Simulation summary

Formula; Space group; Case; Theory; Remark; Result
hydroxylated α-Al2O3(0001), with 15.3 bridging OH per nm²; -; ordered monolayer of the silanetriol C11H24O3Si (O-H* + R-Si(OH)3 → O-Si(OH)2R* + H2O, R = undec-10-enyl), 5.11 molecules per nm², 1 per cell; rev-vdW-DF2; "this kind of calculation missed its lab check; such tilts were far too large; the silanes aren't cross-linked"; angle between the chain axis and the surface normal 2 degrees
initial complex formed between Rh(CH2CHCH2)(CO) and CH3OH in the gas phase before the oxidative-addition step that yields RhH(CH2CHCH2)(CH3O)(CO); -; in the singlet electronic state; PBE0-D3(BJ)//ωB97X-D3(BJ); not checked against measurements; enthalpy relative to the separated reactants at 298 K -72.6 kJ mol⁻¹
elementary step BH3* + Cl* ⟶ BH2* + HCl* on Cl-precovered Ir(111) at 7.8 Cl per nm²; -; simulation cell of 1.03 nm² in the surface plane; rev-vdW-DF2; "this method missed its lab check on clean surfaces' barriers; the layer rearranges into a higher form than its reference, and a lower one may exist; the search may have missed a lower arrangement of the layer; further bonds break past the saddle"; E_a relative to separately adsorbed reactants 0.88 eV
bare monoclinic HfO2(-111); -; "C atom (bonded to H, 2 C and Pt; one of 4 alike) of intact adsorbed Pt(MeCp)Me3, coverage 0.76 per nm²"; PBEsol ΔSCF on r2SCAN+rVV10 geometries; its lab check passed, but had no case like this; C 1s binding energy (referenced to the vacuum level of the adsorbate-free surface, calibrated to one measured line) 290.16 eV
Zn(OH)(H2O)2-OSn(OH)3 cluster (model of an In-, Ga-, Zn- or Sn-based oxide such as IGZO or ITO) undergoing Zn-O bond cleavage by oxalic acid in aqueous solution; -; 3 additional explicit H₂O, etchant at 1 mol L⁻¹, path starting with binding of the new group at the metal center; PBE0-D3(BJ)/SMD//B3LYP-D4; "this method missed its lab check; the change with temperature is unreliable; the metal has fewer neighbors than in many solids, so may react far more easily than its film; the metal may hold too few waters; ωB97M-V's barriers on metals are below measured ones; forms with a further bridge, which can be much lower, were left out"; log10(k_Eyring/s⁻¹) per bond at 80 °C with 1 mol/L etchant 10.8
cubic In2O3; -; Al_In–N_O center, charge +2, spin 1/2, on the In site with 6 O at a mean 2.19 Å, about C1 symmetry, nucleus: In with 6 O at 2.10 to 2.28 Å, 3.18 Å from the atom with the most spin; hybrid DFT (HSE06); -; "NQCC of ¹¹⁵In 197 MHz; electric field gradient asymmetry parameter 0.45; net unpaired spin inside the atomic Voronoi polyhedron 0.005 electrons; atomic s spin population ρ_s (PAW sphere) 0.002 electrons; spin-up minus spin-down p occupation in the atom's PAW sphere 0.003 electrons; atomic d spin population ρ_d (PAW sphere) 0.002 electrons"
amorphous indium-zinc oxide (5:1 In:Zn); -; "O atom (bonded to 3 In; to 4 In without the defect; 2.59 Å from the defect) at an O vacancy (charge +2; the missing O was bonded to 2 In and 1 Zn; nearest metals Zn at 2.1 Å, In at 2.5 Å, In at 2.5 Å, Zn at 2.6 Å and In at 3.4 Å)"; DFT (r2SCAN); "such values missed their lab check; a learned potential made the glass"; "¹⁷O QCC (C_Q) 5.22 MHz; quadrupolar asymmetry parameter η_Q 0.30"
reaction Sc(N(CH3)2)3* → Sc(CH3NCH2)(N(CH3)2)2* + H* on Al/Sc-terminated Al3Sc(111) precovered with 3.4 N(CH3)2 per nm²; -; simulation cell of 2.03 nm² in the surface plane; rev-vdW-DF2; "the surface itself rearranges; the layer rearranges into a higher form than its reference, and a lower one may exist"; "stretched C-H bond length in the TS geometry (bond breaking) 1.96 Å; magnitude of the imaginary frequency at the transition state in the rigid-slab approximation 285 cm^-1; q_ads(TS), net Bader charge -0.86 e; ZPE correction to the forward barrier -0.17 eV"
Ge(110), with one H on each top Ge atom; -; etch step (*Ge)(*GeH)2GeH + NH3(g) → (*GeH)2GeH(NH2) + *GeH (NH3 breaking the Ge-Ge back bond), 1.36 nm² cell; HSE06-D3(BJ)//r2SCAN+rVV10 with a ωB97M-V cluster correction; not checked against measurements; "binding energy of the reactant to the surface (negative if bound) -0.14 eV; reaction energy from separated reactants to product 0.85 eV"
amorphous SiO2 with a free OH surface concentration of 1.4 × 10¹⁴ cm⁻²; -; one impact of a neutral 5 eV Cl atom, incident along the normal, aimed at a point 0.1 Å from the highest Si atom, on a line that passes 1.28 Å from O at the top and 1.96 Å from H 0.1 Å above the top, slab at 0 K, depths below the host's highest atom, negative above it; r2SCAN molecular dynamics; "one trajectory, not a mean; a learned potential made the glass"; "instantaneous depth of the bombarding particle 1.3 fs into the trajectory -3.09 Å; instantaneous depth of the bombarding particle 13.3 fs into the trajectory -2.45 Å; instantaneous depth of the bombarding particle 25.3 fs into the trajectory -1.81 Å; instantaneous depth of the bombarding particle 38.8 fs into the trajectory -1.20 Å; instantaneous depth of the bombarding particle 50.8 fs into the trajectory -0.90 Å; instantaneous depth of the bombarding particle 77.8 fs into the trajectory -1.07 Å"
step H2* + O* → OH* + H* on Ru(10-15) with a preadsorbed O coverage of 8.9 nm⁻²; -; simulation cell of 1.35 nm² in the surface plane; harmonic transition-state theory on r2SCAN+rVV10//rev-vdW-DF2; "the same calculation in rev-vdW-DF2 missed its lab check on clean surfaces' barriers; the layer rearranges into a higher form than its reference, and a lower one may exist; the search may have missed a lower arrangement of the layer"; "lg(k_f/s⁻¹) at 200 °C, site-normalised, unit coverages 7.9; lg(k_f/s⁻¹) at 300 °C, site-normalised, unit coverages 8.6; lg(k_f/s⁻¹) at 400 °C, site-normalised, unit coverages 9.1"
a rearranged form of bare C54-TiSi2(001), after adsorbing 30.6 F per nm²; -; 1.57 nm² cell; rev-vdW-DF2//r2SCAN+rVV10; a rebuilt layer, which a real surface needn't reach; "work function 5.72 eV; shift in work function (ΔΦ) caused by the surface modification 1.14 eV"
amorphous Ga-Zn oxide (Ga:Zn = 1:1); -; "Ga atom (bonded to 4 O; 3.04 Å from the defect) at an O vacancy with one H 2.8 Å away (charge -1; as H on metal; the missing O was bonded to 2 Ga and 1 Zn; the metals nearest to the vacant site are Ga at 1.5 Å, Zn at 1.9 Å, Ga at 2.1 Å, Zn at 3.3 Å and Ga at 3.4 Å)"; HSE06 on r2SCAN geometries; "such values missed their lab check; a learned potential made the glass; metals trap two of the electrons"; C_Q (e²qQ/h) of ⁷¹Ga 23.4 MHz
Co; P63/mmc; S_i center, ferromagnetic, lowest-energy site, S coordinated by 7 Co, referenced to H2S with H2 released; RPBE; not checked against measurements; "energy of solution ΔE_sol (ZPE not included) 2.77 eV; heat of solution with zero-point correction 2.72 eV"
amorphous In-Ga-Zn-O (In:Ga:Zn = 2:1:3); -; "O atom (bonded to 2 In and 2 Zn; 2.67 Å from the defect) at interstitial H (charge +1; as a hydroxyl; nearest metals Zn at 2.4 Å, Zn at 2.4 Å, In at 2.5 Å, In at 2.6 Å and In at 2.7 Å)"; LAK on r2SCAN geometries; "such values missed their lab check; a learned potential made the glass"; ¹⁷O QCC (C_Q) 2.16 MHz
amorphous In-Ga-Zn-O (In:Ga:Zn = 2:3:1); -; "O vacancy with one H 3.4 Å away (charge 0; as H on metal; the missing O was bonded to 2 In and 2 Ga; the metals nearest to the vacant site are In at 2.2 Å, In at 2.3 Å, Zn at 2.4 Å, In at 2.7 Å and Ga at 3.2 Å)"; hybrid DFT (HSE06); "not checked against measurements; a learned potential made the glass"; energy relative to the average of the two neighboring charge states (positive if this form is never stable) 1.38 eV
Cu2O; Pn-3m; Cl_O center, spin magnetic moments of 0 and 1 μB in charge states +1 and 0, respectively; HISS + one-dimensional multiphonon theory with HSE06 coupling; "it has rearranged away from the named sites; one charge is never the lowest (negative U); one vibration describes it poorly; such values missed their lab check badly, and real capture can be far faster"; direct multiphonon hole capture cross-section at room temperature, charge state 0 1.5e-24 cm²
4H-SiC(0001) with every top Si atom capped by one OH; -; reaction O-H* + WF6 → O-WF5* + HF (first ligand exchange), 0.98 nm² slab cell; transition-state theory on HSE06-D3(BJ)//r2SCAN+rVV10; "r2SCAN+rVV10 missed its lab check on barriers; a lower path may exist; on the hexagonally stacked one of this polytype's two terraces"; "log10 of the gas-surface reaction rate in s⁻¹ per free site at a reactant gas pressure of 1 Torr and 100 °C -8.3; log10 of the gas-surface reaction rate in s⁻¹ per free site at a reactant gas pressure of 1 Torr and 200 °C -6.6; log10 of the gas-surface reaction rate in s⁻¹ per free site at a reactant gas pressure of 1 Torr and 300 °C -5.4; log10 of the gas-surface reaction rate in s⁻¹ per free site at a reactant gas pressure of 1 Torr and 400 °C -4.6; log10 k_ads→TS (k in s⁻¹) at 100 °C -1.4; log10 k_ads→TS (k in s⁻¹) at 200 °C 1.1"
Rh(SO4)(H2O)5⁺ (aq); -; "octahedral, singlet, ligand bound by 1 sulfuryl O; ligand, in any protonation state: sulfate"; ωB97M-V/SMD//B3LYP-D4 with no outer waters; -; "net atomic charge of rhodium from intrinsic atomic orbitals 1.41 e; IAO charge on the SO4 ligand -1.43 e; average net charge per water ligand from IAO population analysis 0.20 e; highest IAO charge on any H atom 0.453 e"
monoclinic ZrO2; P21/c; Cl_O–Nb_Zr center, charge -1, spin 1/2, on the O site with 3 Zr at a mean 2.09 Å, about C1 symmetry, nucleus: O with 3 Zr at 2.12 to 2.18 Å and 1 Nb at 2.20 Å, 2.2 Å from the atom with the most spin; hybrid DFT (HSE06); -; "isotropic hyperfine parameter a for ¹⁷O -0.99 MHz; anisotropic part b of the ¹⁷O hyperfine interaction (A∥ = a_iso + 2b) -4.79 MHz; eQV_zz/h at the ¹⁷O nucleus -0.53 MHz; electric field gradient asymmetry parameter 0.68; net unpaired spin inside the atomic Voronoi polyhedron 0.042 electrons; spin-up minus spin-down p occupation in the atom's PAW sphere 0.015 electrons"
F adatom on the Si-terminated tetragonal WSi2(112) surface; -; 9.7 F/nm² adlayer (8 per cell), weakest-bound atom in its most stable position, in the presence of the other adatoms; rev-vdW-DF2; metastable, as a structure with another adatom moved lies lower; "vertical offset of F above the highest atoms of the clean substrate 1.65 Å; F–Si NN distance 1.63 Å; distance from F to its nearest F neighbor in the adlayer 2.51 Å; F Bader charge -0.83 e"
monoclinic HfO2(001) between Ti3AlC(001) electrodes; -; "Al atom (bonded to 8 Ti at 2.63 to 2.84 Å and 1 Nb at 2.65 Å; bonded to the added Nb; 0.3 Å into the electrode from the electrode's outer plane) at Nb on Hf's site (2.2 Å into the monoclinic HfO2(001) from the electrode's outer plane) in a stack"; LAK ΔSCF on r2SCAN geometries; "atoms' shifts narrowly missed their lab check; one small model of the interface; the stack's own moments are left out; the frozen core made Al's shifts 12% off in test molecules"; XPS binding-energy shift of Al 2p from the same atom's defect-free value -0.26 eV
C-type Dy2O3; -; Pt dopant on a Dy site, 24d site, coordinated by 6 O at 2.28 Å on average, elemental reservoirs; hybrid DFT (HSE06); "a hybrid suits this metal reservoir poorly; the guest's 4f shell is frozen; not checked against measurements"; "midgap formation energy 9.35 eV; lowest-formation-energy charge state at midgap -1 e; ΔE_f(q = +3) with the Fermi energy at the VBM 5.75 eV; ΔE_f(q = +2) with the Fermi energy at the VBM 5.82 eV; ΔE_f(q = +1) with the Fermi energy at the VBM 6.80 eV; ΔE_f(q = -1) with the Fermi energy at the VBM 12.08 eV"
hydroxylated wurtzite ZnO(0001) surface with 5.6 OH per nm² in bridge sites; -; "surface O atom (bonded to H and Zn, and to In of the adsorbate; donating an H bond to O; 0.6 Å above the adsorbate-free surface's top heavy atom) beside the adsorbed product of the step O-InEt2* + H2O → O-InEt(OH)* + C2H6 (earlier: InEt3 binds at O-H and loses Et as C2H6), 0.92 nm⁻² coverage"; PBEsol ΔSCF on r2SCAN+rVV10 geometries; "its lab check passed, but had no case like this; the slab has an unscreened polarization field; the slab's own field lowers the top's lines by roughly 0.2 eV against the substrate's; the product may have lower forms"; "O 1s binding energy (referenced to the vacuum level of the adsorbate-free surface, calibrated to one measured line) 534.52 eV; O 1s binding energy shift relative to the substrate peak 0.99 eV"
clean Si(100)-p(2×2) surface with asymmetric dimers; -; "C atom (in C9H17HfN2; bonded to H, 2 C and Hf; one of 5 alike) of the adsorbed product of the step HfCp(NMe2)3 → Hf(C5H5)(NMe2)2* + NMe2*, 0.85 nm⁻² coverage"; r2SCAN ΔSCF on r2SCAN+rVV10 geometries; "not checked against measurements; the product may have lower forms"; ΔE_B(C 1s) vs. C bonded to H, 2 C and Hf in HfCp(NMe2)3(g) 0.20 eV
V3Si; Pm-3n; random distribution of vanadium vacancies, defects on 6.2 out of 100 sites in the crystal or 8% of vanadium positions, ferromagnetic start, no atomic motion, orientational average, majority and minority spins conducting in parallel; r2SCAN + Kubo-Greenwood on PBEsol geometries; "spin mixing could raise it; some moments ended antiparallel, which may not be the lowest order; this functional tends to overestimate metals' moments"; "residual resistivity ρ_0 116 μΩ-cm; specific residual resistivity of the defects ρ_0/c 19 μΩ cm per % of sites"
zincblende InP; F-43m; P_In–Sn_In center, minimum-energy configuration at every charge state; hybrid DFT (HSE06); the pair may not be bound; "ΔE^f (q = +3, E_F = E_v, hydrostatic, ΔV/V_0 = -1.5%) -57 meV; ΔE^f (q = +3, E_F = E_v, hydrostatic, ΔV/V_0 = +1.5%) 53 meV; strain-induced change in formation energy of the defect in charge state +3 with the Fermi level at the valence band maximum, most favourable orientation, (001) biaxial strain of -2% 129 meV; strain-induced change in formation energy of the defect in charge state +3 with the Fermi level at the valence band maximum, most favourable orientation, (001) biaxial strain of +2% 430 meV; formation enthalpy change of the defect in charge state +3 with uniaxial loading along [110] to -1% strain, preferred orientation, Fermi energy at the valence-band edge 131 meV; formation enthalpy change of the defect in charge state +3 with uniaxial loading along [110] to +1% strain, preferred orientation, Fermi energy at the valence-band edge 111 meV"
aqueous In–N cleavage intermediate of InCl2(H2O)-NHIn(OH)2(H2O) (cluster model for InN) with HCl as the attacking reagent; -; "3 further explicit waters, etchant at 1 mol/L, its parts already together, a path on which the metal first binds the new group; at this point: with the bond whole and a new group other than water on the metal"; ωB97M-V/SMD//B3LYP-D4; -; "Wiberg bond order between the central In and the leaving N 0.41; charge of the central In in Knizia's intrinsic atomic orbital scheme 1.20 e; IAO-derived partial atomic charge on the N being displaced -1.00 e"
Ga7AlAs8; F-43m; Sc_Al center, alloy with ordered site occupancies; hybrid DFT (HSE06); -; stable dopant charge state q (the only one) 0.00 e
amorphous InGaZnO4 with 6.9 OH groups/nm²; -; "O atom (in C6H17HfN2O; bonded to H and Hf) of the adsorbed product of the step O-Hf(NEtMe)3* + H2O → O-Hf(NEtMe)2(OH)* + HNEtMe (earlier: Hf(NEtMe)4 binds at O-H and loses NEtMe as HNEtMe), 0.86 nm⁻² coverage"; r2SCAN on r2SCAN+rVV10 geometries; "one small patch, and a learned potential made the glass; the surface is metastable, as it has a lower form; the product may have lower forms"; "Bader effective charge of oxygen in the ground state -1.32 e; Bader charge on core-ionised O, counting the hole's positive charge -0.93 e; Bader electron gain ΔN of the adsorbate in response to core ionization (overestimates the transferred charge) 0.17"
GaAs:Hf (F-43m, N_Hf = 3.4×10²⁰ cm⁻³, 1.56% of Ga sites); -; neutral dopants arranged periodically, fixed undoped r2SCAN cell, without spin-orbit interaction; TASK on r2SCAN geometries; not checked against measurements; "position of the L conduction-band minimum relative to E_c before doping 0.338 eV; conduction valley shift (E_L − E_c)_doped − (E_L − E_c)_undoped -0.014 eV"
ZrSiO4; I41/amd; F on O's site next to a vacancy of Si, charge -3, atom: F with 2 Zr at 2.04 to 2.23 Å and 2 O at 2.41 to 2.59 Å, part of the defect; r2SCAN ΔSCF; such values missed their lab check, which had only other elements; "F 1s XPS chemical shift vs. F on the O site (q = +1) -4.39 eV; initial-state contribution to the F 1s core-level shift relative to substitutional F on the O site in charge state +1 -3.88 eV; final-state contribution to the F 1s core-level shift relative to F on the O site in charge state +1 -0.51 eV"